Computed values

iron orthoniobate in C2/m, #12 by r2SCAN+U -> mass per unit volume 4.60 g cm⁻³, signed distance to the hull of all other phases (positive above) -17 meV atom⁻¹
wurtzite-stannite CZGS in Pmn21, #31 by r2SCAN+rVV10 -> mass per unit volume 4.46 g cm⁻³, signed distance to the hull of all other phases (positive above) 6 meV atom⁻¹, atomization energy per atom 3.84 eV atom⁻¹ [measured: density 4.35 g/cm³ (orthorhombic)]
Zn4In2O7 in P63/mmc by r2SCAN -> mass per unit volume 6.11 g cm⁻³, signed distance to the hull of all other phases (positive above) 79 meV atom⁻¹, atomization energy per atom 3.99 eV atom⁻¹
ferroelectric lithium tantalate by r2SCAN -> mass per unit volume 7.45 g cm⁻³, signed distance to the hull of all other phases (positive above) -38 meV atom⁻¹, atomization energy per atom 6.56 eV atom⁻¹ [measured: density 7.45 g/cm³ (trigonal, single crystal, 298 K)]
BaCuCO3F2 in Pbcm, #57 by r2SCAN+U+rVV10 -> mass per unit volume 5.08 g cm⁻³, signed distance to the hull of all other phases (positive above) -36 meV atom⁻¹
LaYO4 in Cm, #8 by r2SCAN -> mass per unit volume 5.71 g cm⁻³, signed distance to the hull of all other phases (positive above) 28 meV atom⁻¹, atomization energy per atom 6.39 eV atom⁻¹
FeSbO4 in Cmmm by r2SCAN+U -> mass per unit volume 6.01 g cm⁻³, signed distance to the hull of all other phases (positive above) -75 meV atom⁻¹ [measured: FeSbO4 (rutile, P42/mnm): density 6 g/cm³ (powder)]
antifluorite magnesium stannide in Fm-3m, #225 by r2SCAN -> mass per unit volume 3.61 g cm⁻³, signed distance to the hull of all other phases (positive above) -64 meV atom⁻¹, atomization energy per atom 2.47 eV atom⁻¹ [measured: density 3.5 g/cm³ (cubic)]
V2Sm2O7 in Fd-3m, #227 by r2SCAN+U -> mass per unit volume 6.55 g cm⁻³, signed distance to the hull of all other phases (positive above) 81 meV atom⁻¹
NiAsO3 in P1, #1 by r2SCAN+U -> mass per unit volume 5.02 g cm⁻³, signed distance to the hull of all other phases (positive above) 55 meV atom⁻¹
Pt2CdZn in P4/mmm by r2SCAN -> mass per unit volume 15.15 g cm⁻³, signed distance to the hull of all other phases (positive above) -4 meV atom⁻¹, atomization energy per atom 3.99 eV atom⁻¹, density of states at the Fermi level 0.23 per eV per atom
sulvanite-type copper vanadium selenide by r2SCAN -> mass per unit volume 5.32 g cm⁻³, signed distance to the hull of all other phases (positive above) -124 meV atom⁻¹, atomization energy per atom 3.88 eV atom⁻¹